First-principles data

- Te2SbAsI2 (#6): SevenNet-l3i5+D3(BJ) (machine-learned potential) highest zone-centre vibration of the computed cell 189.0 cm⁻¹, energy of mixing from TeAsI and TeSbI in the P21/m structure 8.385 meV/atom